Calculated properties

[DD-PBE0] GaP: calculated widest band gap in the vicinity of the Fermi level = 2.148 eV, calculated energy of the lowest unoccupied state relative to the highest occupied state = 2.148 eV [observed: band gap 2.3 eV (zinc-blende, indirect)]
[MACE-MPA-0 (machine-learned potential)] BaMgSi (space group Pnma, orthorhombic): bulk modulus B_0 = 37 GPa